Relaxed structures from a DFT study of Bi on As's site at the Ga core of the 30° Shockley partial in GaAs (F-43m)

They can include metastable forms and reference structures, such as a clean host or a free molecule. Learned potentials proposed many of the starting structures, and made any amorphous part.

The defect in the dipole's cell (As287BiGa288, charge +1), relaxed in r2SCAN:
576
Lattice="21.4436 -19.6645 0.9696 20.3312 19.6645 -0.8532 0 0 16.0337" pbc="T T T"
As 12.494 9.4 -0.36
Ga 28.721 10.225 -0.288
As 17.193 6.133 -0.185
As 24.148 6.124 -0.154
Ga 19.512 6.942 -0.153
Ga 26.453 6.941 -0.207
As 19.486 9.396 -0.166
As 26.423 9.392 -0.212
Ga 14.827 10.209 -0.233
Ga 21.802 10.209 -0.161
As 14.861 12.672 -0.205
Ga 24.114 13.48 -0.153
Ga 17.257 3.682 -0.119
Ga 24.214 3.672 -0.1
As 21.805 12.664 -0.125
Ga 17.191 13.491 -0.132
As 24.14 15.934 -0.078
Ga 22.02 0.401 0.044
As 17.263 15.948 -0.043
Ga 19.591 16.779 -0.02
As 12.965 -0.456 0.141
Ga 15.211 0.412 0.052
Ga 26.849 -2.85 0.233
Bi 31.665 -3.554 0.336
Ga 12.984 -2.917 0.287
Ga 10.728 -6.305 0.469
Ga 31.623 -6.232 0.501
As 10.755 -3.896 0.475
As 8.39 -7.006 0.594
Ga 6.101 -2.898 0.717
Ga 34.19 -2.749 0.902
As 6.142 -0.424 0.858
Ga 3.905 0.446 0.966
As 41.231 -0.421 1.101
Ga 38.942 0.416 1.166
As 4.219 2.887 1.203
As 34.214 -0.322 1.305
Ga 6.581 3.688 1.266
As 6.634 6.144 1.369
Ga 34.492 3.749 1.508
As 34.527 6.191 1.539
Ga 8.98 6.926 1.558
Ga 11.336 10.223 1.635
As 11.425 2.81 1.682
As 32.194 2.987 1.677
As 13.688 6.127 1.722
Ga 29.907 6.997 1.672
As 29.889 9.436 1.693
As 9.581 -0.622 1.763
Ga 13.741 3.672 1.797
Ga 27.675 3.686 1.849
As 27.618 6.141 1.788
Ga 16.015 6.944 1.805
As 16 9.401 1.785
As 22.958 9.391 1.839
Ga 18.324 10.213 1.836
Ga 25.267 10.204 1.801
As 25.261 12.656 1.832
As 18.429 2.858 1.909
As 25.378 2.859 1.909
Ga 20.741 3.672 1.919
As 20.676 6.125 1.859
Ga 22.988 6.938 1.85
As 18.341 12.671 1.874
Ga 20.66 13.489 1.891
As 23.212 -0.417 2.047
As 30.025 -0.375 1.973
Ga 25.513 0.406 2.01
As 20.717 15.946 1.978
Ga 23.03 16.778 1.956
As 16.273 -0.416 2.112
Ga 11.763 0.397 2.074
Ga 18.57 0.409 2.068
As 18.731 -16.784 2.211
Ga 21.043 -15.954 2.175
As 21.035 -3.684 2.189
Ga 16.404 -2.868 2.216
Ga 23.346 -2.869 2.19
As 21.106 -13.499 2.253
Ga 16.498 -12.667 2.314
Ga 23.426 -12.682 2.262
As 16.501 -10.217 2.336
As 23.447 -10.226 2.29
Ga 18.81 -9.404 2.292
Ga 25.771 -9.414 2.333
As 18.787 -6.951 2.274
As 25.764 -6.956 2.306
Ga 21.098 -6.137 2.257
As 14.112 -3.704 2.306
As 28.007 -3.677 2.302
Ga 14.153 -6.158 2.352
Ga 28.092 -6.137 2.381
Ga 9.555 -3.01 2.406
Ga 30.291 -2.776 2.44
Ga 32.176 0.646 2.39
As 30.448 -10.265 2.484
Ga 11.874 -9.44 2.467
As 11.86 -6.998 2.495
As 32.805 -6.975 2.56
Ga 7.232 -6.2 2.612
As 7.25 -3.755 2.667
Ga 7.495 0.416 2.745
Ga 35.142 -6.162 2.757
As 35.246 -3.7 2.89
Ga 37.584 -2.889 2.96
As 2.837 -0.422 2.975
Ga 0.554 0.425 3.038
As 37.806 -0.431 3.158
Ga 35.533 0.399 3.27
As 7.795 2.829 3.258
As 35.626 2.878 3.471
Ga 10.169 3.586 3.609
As 10.163 6.069 3.595
Ga 33.379 6.992 3.563
Ga 31.085 3.848 3.689
As 31.05 6.263 3.68
Ga 12.495 6.917 3.705
As 12.501 9.387 3.661
Ga 28.734 10.225 3.717
As 14.924 2.852 3.845
As 28.832 2.887 3.85
As 17.187 6.126 3.825
Ga 26.46 6.953 3.798
As 19.488 9.395 3.842
As 26.429 9.403 3.794
Ga 14.828 10.215 3.78
Ga 21.805 10.211 3.848
As 14.85 12.679 3.811
As 21.913 2.856 3.932
Ga 17.249 3.671 3.893
Ga 24.215 3.674 3.907
As 24.155 6.128 3.851
Ga 19.508 6.939 3.856
As 21.817 12.669 3.882
Ga 17.183 13.486 3.883
Ga 24.13 13.49 3.854
As 24.184 15.949 3.928
Ga 22.054 0.404 4.041
Ga 28.9 0.415 3.991
As 17.26 15.942 3.992
Ga 19.58 16.777 4
As 19.761 -0.416 4.062
As 26.622 -0.416 4.058
Ga 15.052 0.409 4.086
As 22.185 -16.779 4.174
Ga 17.587 -15.952 4.234
Ga 24.514 -15.949 4.183
As 17.572 -3.69 4.216
As 24.504 -3.69 4.226
Ga 19.872 -2.868 4.184
As 12.728 -0.436 4.197
As 17.643 -13.496 4.302
As 24.584 -13.494 4.269
Ga 19.952 -12.678 4.265
Ga 26.916 -12.682 4.331
As 19.965 -10.222 4.294
Ga 22.28 -9.408 4.291
As 15.325 -6.963 4.341
As 22.262 -6.954 4.271
Ga 17.629 -6.142 4.28
Ga 24.582 -6.143 4.295
Ga 12.937 -2.884 4.298
Ga 26.814 -2.864 4.265
As 13.048 -10.238 4.439
As 26.949 -10.221 4.351
Ga 15.348 -9.411 4.352
As 29.297 -6.933 4.41
As 31.66 -3.58 4.429
Ga 29.285 -9.408 4.459
Ga 10.669 -6.141 4.486
Ga 31.626 -6.068 4.504
As 10.635 -3.662 4.498
As 8.382 -6.992 4.601
Ga 6.172 -2.9 4.719
As 6.418 -0.436 4.816
Ga 34.046 -2.834 4.867
Ga 4.094 0.42 4.938
Ga 32.257 0.648 4.872
As 41.164 -0.422 5.133
Ga 38.878 0.42 5.212
As 4.25 2.877 5.201
As 34.389 -0.421 5.284
Ga 6.597 3.681 5.259
As 6.646 6.142 5.365
Ga 34.51 3.76 5.492
As 34.534 6.199 5.549
As 32.228 2.976 5.64
Ga 8.987 6.931 5.558
Ga 11.329 10.253 5.626
As 11.384 2.785 5.714
As 13.679 6.106 5.738
Ga 29.901 7.007 5.709
As 29.887 9.444 5.713
Ga 13.722 3.645 5.817
Ga 27.661 3.7 5.834
As 27.611 6.152 5.8
Ga 16.008 6.934 5.814
As 15.999 9.393 5.793
As 22.958 9.389 5.847
Ga 18.325 10.206 5.845
Ga 25.266 10.201 5.809
As 25.256 12.65 5.846
As 30.237 -0.348 5.946
As 18.434 2.858 5.914
As 25.369 2.861 5.919
Ga 20.744 3.672 5.924
As 20.678 6.125 5.865
Ga 22.989 6.937 5.855
As 18.345 12.664 5.88
Ga 20.664 13.487 5.895
Ga 18.587 0.408 6.039
Ga 25.474 0.407 6.046
As 20.729 15.944 5.979
Ga 23.041 16.784 5.951
As 16.297 -0.423 6.058
As 23.184 -0.419 6.074
As 18.721 -16.782 6.226
Ga 21.036 -15.95 6.188
As 21.025 -3.685 6.207
Ga 16.404 -2.874 6.208
Ga 23.332 -2.87 6.209
As 21.103 -13.496 6.263
Ga 16.504 -12.663 6.321
Ga 23.423 -12.672 6.272
As 23.45 -10.217 6.298
Ga 18.811 -9.403 6.304
Ga 25.777 -9.403 6.343
As 18.784 -6.951 6.289
As 25.773 -6.944 6.314
Ga 14.158 -6.161 6.346
Ga 21.095 -6.138 6.27
As 14.114 -3.709 6.283
As 28.068 -3.655 6.286
Ga 30.398 -2.783 6.336
Ga 11.623 0.384 6.271
As 16.502 -10.214 6.35
Ga 11.874 -9.443 6.442
As 11.862 -7.002 6.436
Ga 28.101 -6.117 6.384
As 30.451 -10.257 6.49
As 32.791 -6.934 6.547
Ga 7.227 -6.212 6.631
Ga 9.523 -3.007 6.622
As 7.226 -3.772 6.712
Ga 35.13 -6.147 6.778
As 35.18 -3.686 6.888
As 2.877 -0.414 6.915
Ga 7.352 0.439 6.945
Ga 37.532 -2.876 6.962
Ga 0.588 0.426 6.996
As 37.712 -0.415 7.207
As 9.515 -0.614 7.254
Ga 35.414 0.446 7.347
As 7.758 2.857 7.286
As 35.601 2.904 7.486
Ga 10.148 3.605 7.63
As 10.154 6.084 7.605
Ga 33.369 6.998 7.57
Ga 31.083 3.732 7.674
As 31.067 6.184 7.678
Ga 12.488 6.932 7.708
As 12.495 9.406 7.656
Ga 28.72 10.226 7.729
As 28.809 2.892 7.837
As 17.195 6.132 7.833
Ga 26.449 6.949 7.81
As 26.421 9.397 7.805
Ga 14.828 10.215 7.784
As 14.855 12.678 7.813
Ga 28.994 0.447 7.907
As 14.948 2.847 7.851
As 21.905 2.855 7.943
Ga 17.258 3.681 7.898
Ga 24.21 3.675 7.916
As 24.146 6.127 7.862
Ga 19.514 6.941 7.864
As 19.489 9.394 7.851
Ga 21.805 10.207 7.856
As 21.807 12.662 7.892
Ga 17.187 13.488 7.884
Ga 24.116 13.479 7.863
As 24.146 15.934 7.939
As 26.693 -0.405 8.028
As 17.256 15.946 7.974
Ga 19.587 16.781 7.996
As 19.715 -0.414 8.08
Ga 15.212 0.41 8.069
Ga 22.015 0.403 8.059
As 22.196 -16.779 8.174
Ga 17.58 -15.955 8.249
Ga 24.524 -15.95 8.181
As 17.55 -3.685 8.227
As 24.531 -3.681 8.223
Ga 19.851 -2.866 8.194
Ga 26.852 -2.855 8.249
As 12.966 -0.457 8.158
As 17.639 -13.498 8.314
As 24.588 -13.496 8.269
Ga 19.95 -12.679 8.276
Ga 26.923 -12.691 8.333
As 19.968 -10.223 8.303
Ga 22.284 -9.406 8.3
As 22.268 -6.951 8.279
Ga 17.615 -6.139 8.29
Ga 24.588 -6.136 8.301
Ga 12.985 -2.918 8.303
As 13.026 -10.218 8.448
As 26.951 -10.227 8.357
Ga 15.335 -9.41 8.362
As 15.309 -6.958 8.352
As 29.293 -6.934 8.416
As 31.646 -3.586 8.403
Ga 29.284 -9.408 8.467
Ga 10.728 -6.304 8.486
Ga 31.623 -6.069 8.512
As 10.755 -3.896 8.491
As 8.391 -7.005 8.61
Ga 6.106 -2.898 8.734
Ga 34.001 -2.808 8.885
As 6.144 -0.424 8.874
Ga 3.907 0.447 8.983
As 41.227 -0.42 9.118
Ga 38.936 0.414 9.184
As 4.222 2.889 9.22
As 34.165 -0.366 9.306
Ga 6.583 3.691 9.282
As 6.637 6.148 9.385
Ga 34.488 3.75 9.524
As 34.525 6.192 9.556
Ga 8.982 6.931 9.573
Ga 11.329 10.251 9.633
As 11.426 2.809 9.698
As 32.189 2.997 9.69
As 13.691 6.122 9.732
Ga 29.905 7 9.688
As 29.889 9.438 9.71
As 9.582 -0.622 9.78
Ga 13.743 3.668 9.812
As 27.615 6.147 9.802
Ga 16.016 6.944 9.821
As 16.002 9.402 9.799
Ga 25.267 10.206 9.82
As 25.262 12.656 9.85
As 18.429 2.858 9.927
As 25.375 2.861 9.922
Ga 20.74 3.672 9.936
Ga 27.668 3.695 9.856
As 20.676 6.125 9.878
Ga 22.988 6.938 9.868
As 22.959 9.391 9.858
Ga 18.326 10.212 9.852
As 18.343 12.669 9.888
Ga 20.662 13.488 9.906
As 30.036 -0.401 9.961
Ga 25.506 0.407 10.017
As 20.723 15.944 9.987
Ga 23.035 16.778 9.969
As 16.273 -0.416 10.13
As 23.207 -0.416 10.059
Ga 11.764 0.396 10.091
Ga 18.569 0.409 10.085
As 18.731 -16.786 10.229
Ga 21.043 -15.954 10.192
As 21.028 -3.684 10.202
Ga 16.403 -2.869 10.234
Ga 23.335 -2.868 10.199
As 21.107 -13.499 10.27
Ga 16.497 -12.667 10.331
Ga 23.427 -12.681 10.278
As 23.449 -10.225 10.306
Ga 18.809 -9.405 10.308
Ga 25.774 -9.411 10.349
As 18.785 -6.952 10.291
As 25.764 -6.954 10.321
Ga 21.096 -6.137 10.273
As 14.111 -3.704 10.324
As 28.043 -3.674 10.293
Ga 30.368 -2.819 10.309
As 16.5 -10.217 10.353
Ga 14.153 -6.157 10.369
Ga 28.089 -6.131 10.39
Ga 9.557 -3.01 10.423
Ga 32.166 0.657 10.388
As 30.449 -10.258 10.5
Ga 11.873 -9.438 10.484
As 11.859 -6.996 10.512
As 32.793 -6.935 10.553
Ga 7.233 -6.2 10.63
As 7.252 -3.756 10.684
Ga 35.134 -6.15 10.776
Ga 7.496 0.416 10.762
As 35.192 -3.69 10.871
Ga 37.55 -2.889 10.955
As 2.837 -0.422 10.99
Ga 0.554 0.425 11.053
As 37.789 -0.434 11.17
Ga 35.503 0.367 11.276
As 7.795 2.829 11.274
As 35.616 2.858 11.481
Ga 10.169 3.585 11.624
As 10.163 6.069 11.609
Ga 33.377 6.993 11.578
Ga 31.081 3.852 11.703
As 31.048 6.266 11.695
Ga 12.495 6.915 11.71
As 12.503 9.384 11.652
Ga 28.734 10.225 11.735
As 28.828 2.887 11.845
As 17.187 6.126 11.842
Ga 26.46 6.952 11.816
As 26.429 9.403 11.813
Ga 14.827 10.217 11.791
As 14.849 12.682 11.823
As 14.924 2.852 11.861
As 21.913 2.856 11.949
Ga 17.249 3.671 11.911
Ga 24.215 3.673 11.923
As 24.155 6.128 11.869
Ga 19.508 6.94 11.874
As 19.488 9.396 11.859
Ga 21.805 10.211 11.865
As 21.817 12.669 11.899
Ga 17.183 13.486 11.894
Ga 24.13 13.49 11.871
As 24.184 15.949 11.944
Ga 28.886 0.418 11.963
As 17.263 15.943 11.977
Ga 19.582 16.777 12.001
As 19.76 -0.416 12.079
As 26.612 -0.416 12.06
Ga 15.053 0.409 12.104
Ga 22.054 0.404 12.057
As 22.186 -16.779 12.19
Ga 17.577 -15.961 12.248
Ga 24.515 -15.949 12.2
As 17.572 -3.69 12.234
As 24.5 -3.692 12.223
Ga 19.872 -2.868 12.201
Ga 26.808 -2.865 12.245
As 12.729 -0.436 12.214
As 17.638 -13.503 12.318
As 24.584 -13.495 12.285
Ga 19.948 -12.682 12.281
Ga 26.916 -12.683 12.348
As 19.963 -10.225 12.31
Ga 22.279 -9.41 12.306
As 22.26 -6.956 12.287
Ga 17.628 -6.142 12.297
Ga 24.58 -6.145 12.309
Ga 12.937 -2.884 12.316
As 26.949 -10.222 12.367
Ga 15.348 -9.41 12.369
As 15.325 -6.962 12.358
As 29.295 -6.936 12.419
As 31.657 -3.579 12.363
As 13.048 -10.237 12.455
Ga 29.285 -9.411 12.478
Ga 10.669 -6.141 12.504
Ga 31.623 -6.068 12.517
As 10.635 -3.662 12.516
As 8.382 -6.992 12.619
Ga 6.172 -2.9 12.736
As 6.418 -0.437 12.832
Ga 34.042 -2.836 12.882
Ga 32.249 0.658 12.869
Ga 4.093 0.419 12.954
As 41.16 -0.422 13.144
Ga 38.872 0.419 13.223
As 4.249 2.875 13.218
As 34.37 -0.423 13.309
Ga 6.596 3.678 13.275
As 6.645 6.137 13.381
Ga 34.508 3.76 13.499
As 34.533 6.199 13.563
Ga 8.985 6.926 13.573
Ga 11.34 10.224 13.624
As 11.383 2.785 13.73
As 32.225 2.98 13.653
As 13.676 6.109 13.75
Ga 29.901 7.005 13.728
As 29.888 9.442 13.731
Ga 13.721 3.647 13.832
Ga 27.666 3.689 13.845
As 27.613 6.144 13.815
Ga 16.006 6.934 13.83
As 15.996 9.394 13.806
Ga 25.266 10.2 13.828
As 30.201 -0.297 13.923
As 18.435 2.858 13.932
As 25.371 2.859 13.934
Ga 20.745 3.672 13.943
As 20.678 6.125 13.883
Ga 22.99 6.936 13.873
As 22.957 9.389 13.865
Ga 18.322 10.208 13.86
As 25.255 12.65 13.864
As 18.344 12.666 13.894
Ga 20.663 13.488 13.91
As 20.724 15.945 13.989
Ga 23.038 16.783 13.965
As 16.298 -0.421 14.076
As 23.185 -0.42 14.089
Ga 18.589 0.408 14.057
Ga 25.474 0.405 14.056
As 18.719 -16.783 14.239
Ga 21.033 -15.952 14.203
As 21.032 -3.685 14.221
Ga 16.406 -2.873 14.226
Ga 23.341 -2.871 14.219
Ga 30.284 -2.718 14.159
As 21.101 -13.497 14.279
Ga 16.503 -12.663 14.336
Ga 23.42 -12.675 14.288
As 23.446 -10.22 14.314
Ga 18.811 -9.403 14.32
As 18.785 -6.951 14.305
As 25.77 -6.949 14.33
Ga 21.096 -6.138 14.286
As 14.115 -3.709 14.301
As 28.016 -3.663 14.272
Ga 11.622 0.385 14.288
As 16.503 -10.214 14.366
Ga 25.773 -9.409 14.359
Ga 14.158 -6.162 14.363
Ga 28.101 -6.129 14.393
As 30.451 -10.265 14.506
Ga 11.874 -9.443 14.459
As 11.863 -7.002 14.453
As 32.806 -6.976 14.542
Ga 7.226 -6.212 14.648
Ga 9.522 -3.008 14.64
As 7.224 -3.772 14.73
Ga 35.136 -6.15 14.798
As 35.229 -3.684 14.889
As 2.875 -0.414 14.93
Ga 37.567 -2.879 14.955
Ga 0.585 0.423 15.009
Ga 7.35 0.438 14.962
As 37.719 -0.416 15.221
As 9.514 -0.614 15.271
As 7.757 2.856 15.303
Ga 35.428 0.462 15.355
As 35.605 2.917 15.496
Ga 10.147 3.604 15.647
As 10.153 6.082 15.622
Ga 33.37 6.996 15.587
Ga 31.086 3.726 15.696
As 31.069 6.18 15.696
Ga 12.488 6.928 15.725
Ga 28.985 0.443 15.932
As 14.946 2.851 15.868
As 28.81 2.889 15.857
As 26.687 -0.405 16.046
As 21.909 2.853 15.96
As 19.719 -0.414 16.097
As 22.191 -16.782 16.189
Ga 24.519 -15.957 16.197
As 17.555 -3.685 16.244
As 24.532 -3.682 16.241
Ga 19.859 -2.866 16.211
Ga 17.584 -15.95 16.262
As 17.641 -13.495 16.329
As 24.581 -13.504 16.285
Ga 19.951 -12.677 16.293
Ga 26.914 -12.706 16.35
As 19.969 -10.222 16.319
Ga 22.284 -9.406 16.317
As 22.269 -6.951 16.296
Ga 17.616 -6.139 16.307
Ga 24.59 -6.138 16.319
As 26.935 -10.247 16.373
Ga 15.336 -9.41 16.378
As 15.31 -6.958 16.369
As 29.268 -6.976 16.434
As 13.027 -10.22 16.465
Ga 29.264 -9.439 16.484
